Simulation summary

formula & system & method & remark & Gibbs energy ΔG of the post-reactive complex relative to the reactants at infinite separation (25 °C) [kJ/mol] \\
\hline
breaking of the Si-N bond by H$_{2}$PO$_{4}$⁻(aq) in SiN_x modeled as the cluster Si(NH$_{2}$)(OH)$_{2}$-N(SiH$_{3}$)$_{2}$ & 3 extra explicit H2O, [etchant] = 1 M, associative pathway & ωB97M-V/C-PCM//B3LYP-D4 & this method missed its lab check & -13.5 \\
cleavage of the Ga–O bond by H$_{2}$O$_{2}$ (O–O bond retained) in water for the Ga(OH)F(H$_{2}$O)-OGa(OH)$_{2}$(H$_{2}$O) cluster model of Ga$_{2}$O$_{3}$ & 3 added explicit waters, c(etchant) = 1 mol/L, via initial addition of the new group to the metal & ωB97M-V/SMD//B3LYP-D4 & this method missed its lab check; includes the metal's uptake of water; the metal may hold too few waters; forms with a further bridge, which can be much lower, were left out & 9.4 \\
the aqueous cleavage of the Nb-N bond of NbO(OH)2-NHNbO(OH)2 (a cluster model of the oxidised surface of a nitride of Nb) by H3PO4 & 3 further explicit waters, etchant at 1 mol/L, a path on which the metal first binds the new group & ωB97M-V/SMD//B3LYP-D4 & this method missed its lab check; includes the metal's uptake of water; the metal may hold too few waters; forms with a further bridge, which can be much lower, were left out & -153.8 \\
Sn–O bond cleavage in the Sn(OH)$_{3}$–OIn(OH)$_{2}$(H$_{2}$O) cluster (model of oxides of In, Ga, Zn or Sn such as IGZO or ITO) by aqueous HF$_{2}$⁻ & 3 added explicit waters, c(etchant) = 1 mol/L, via initial addition of the new group to the metal & LC-ωPBE-D3(BJ)/SMD//B3LYP-D4 & this method missed its lab check; includes the metal's uptake of water; the metal may hold too few waters; forms with a further bridge, which can be much lower, were left out & -111.0 \\